Computed values

crystal  symmetry  case  functional  remark  ΔH_f [eV per atom]
O2SrZn  Pnma  -  MACE-MPA-0 (machine-learned potential)  -  -2.22
S4SnZr  C2/c  two-dimensional structure, layer count 1  DFT-LDA  doubtful: it includes the strain energy of another functional's geometry  -1.00
Co5Ni6Pt  Pm  -  DFT (PBEsol)  -  0.00
MgLaCuAsP  Cm  -  PET-MAD-S 1.6 (machine-learned potential)  -  -1.03
Li2O12RuSc2Ti3  P1  -  r2SCAN meta-GGA  -  -3.02
Cu4Zn2Sn2Se3STe4  Cm  -  PET-MAD-S 1.6 (machine-learned potential)  -  -0.37
Hf5O14Pb2Zr  Pm  -  DFT (PBEsol)  -  -3.16
Ca2ZrSnP4  P2/m  -  GAM  -  -0.38